Computed values

We ran GGA-PBE on Ag₅CuSn₂ in Pmm2 and found that its D(E) averaged from about 0.2 eV below to about 0.2 eV above EF is 0.294 states/eV per atom.
When Mg₄VN₄ in P4̄3m is calculated with optB88-vdW, the D(E) averaged from about 0.2 eV below to about 0.2 eV above EF is 0.318 states/eV per atom, the degree of spin polarisation around EF is 99.96 % and the highest spin magnetic moment among all atomic sites is 0.996 Bohr magnetons.
When a sheet of AgGaSSe (on the lattice of InGaSSe) is calculated with MS2, the D(E) averaged from about 0.2 eV below to about 0.2 eV above EF is 0.716 states/eV per atom.
When CaMnSe3 in I4/m (+1.5% biaxial strain in the (110) plane) is calculated with GGA-PBEsol (remark: not the ground state; doubtful: the cells may differ in a second way, such as a distortion that only some of them made, so their differences needn't come from the stated change), the D(E) averaged from about 0.2 eV below to about 0.2 eV above EF is 0.280 states/eV per atom, the degree of spin polarisation around EF is -17.24 % and the highest spin magnetic moment among all atomic sites is 3.554 Bohr magnetons.
When VReSe₄ in P6̄m2 (fixed MoReSe₄ cell) is calculated with PBE+D3(BJ), the D(E) averaged from about 0.2 eV below to about 0.2 eV above EF is 0.798 states/eV per atom, the degree of spin polarisation around EF is -7.57 % and the highest spin magnetic moment among all atomic sites is 0.614 Bohr magnetons.
We ran GGA-PBEsol on ScTaGa₂As₂ in F222 ((100) biaxial strain, ε = +1.5%) and found that its D(E) averaged from about 0.2 eV below to about 0.2 eV above EF is 0.414 states/eV per atom, its strain energy per atom is 5.876 meV per atom and its average in-plane normal stress (+ tensile, − compressive) is 3.725 GPa.
When NbW2VSi5 in Cm is calculated with GGA-PBE, the D(E) averaged from about 0.2 eV below to about 0.2 eV above EF is 0.325 states/eV per atom.
When VAlO3 in R32 (+1.5% biaxial strain in the (0001) plane) is calculated with SCAN (remark: doubtful: the average over energy may be far from the value at the Fermi level itself, and can even change the other way), the D(E) averaged from about 0.2 eV below to about 0.2 eV above EF is 0.510 states/eV per atom.
When Sc6NiTe2 in P-62m is calculated with LAK, the D(E) averaged from about 0.2 eV below to about 0.2 eV above EF is 1.031 states/eV per atom.
We ran GGA-PBEsol on MgHg₃SeTe₃ in P4/mmm (remark: doubtful) and found that its D(E) averaged from about 0.2 eV below to about 0.2 eV above EF is 0.448 states/eV per atom.
We ran LAK on Ga₄SbN₃ in P4̄3m (remark: doubtful) and found that its D(E) averaged from about 0.2 eV below to about 0.2 eV above EF is 0.179 states/eV per atom.
When Ag3Cu3Al2 in Pm (on the lattice of Ag3Cu3Sn2) is calculated with DFT-LDA, the D(E) averaged from about 0.2 eV below to about 0.2 eV above EF is 0.312 states/eV per atom.
When TaNbN2 in Pmm2 is calculated with GGA-PBEsol, the D(E) averaged from about 0.2 eV below to about 0.2 eV above EF is 0.066 states/eV per atom.
We ran r²SCAN on a two-dimensional crystal of SnSeTe and found that its D(E) averaged from about 0.2 eV below to about 0.2 eV above EF is 0.495 states/eV per atom.
When PdNiSi in F4̄3m is calculated with GGA-PBE, the D(E) averaged from about 0.2 eV below to about 0.2 eV above EF is 0.607 states/eV per atom and the average Fermi velocity is 6.699 10⁵ m/s.
When WAg in Pmma is calculated with r²SCAN, the D(E) averaged from about 0.2 eV below to about 0.2 eV above EF is 0.657 states/eV per atom and the average Fermi velocity is 4.609 10⁵ m/s.